Simulation summary

With PBEsol, we obtain for ordered Si₁.₅Ge₀.₅C (space group Cmc2₁, No. 36) (+1% [100] uniaxial strain) an average volume per atom of 13.3 Å³ per atom.
Calculations on Ba₂O₅Sc₂ (space group P4/mmm, No. 123) with HSE06 yield an average volume per atom of 15.7 Å³ per atom.
Calculations on Rb2KI3Br6 (space group C2/m) with PBEsol yield an average volume per atom of 36.2 Å³ per atom.
With PBEsol, we obtain for Ba₂S₅Y₂ (space group Ima2, No. 46) an average volume per atom of 29.4 Å³ per atom.